DFT results

With HSE06@PBE, we obtain for MgZnO2 [Pm, No. 6] a calculated Eg of 3.77 eV. Measurements on Mg0.5Zn0.5O (alloy) find a band gap of 4.5 eV (film, metastable solid solution). With LDA, we obtain for Ga4Ge4Te3S [Pm, No. 6] a calculated Eg of 0.39 eV. Calculations on K2H4SnS2O10 [P-1] with M06-SX yield a calculated Eg of 4.95 eV. Calculations on Nb3VSi2Sn2 [P-6m2] with HSE06 yield a calculated Eg of 0.00 eV.